Computed values

Formula; Symmetry; System; Method; Mean isomer shift δ with respect to InSb [mm/s]
orthorhombic Sb3SeY4; Cmmm; 121Sb Mössbauer spectrum; r²SCAN+rVV10; 1.61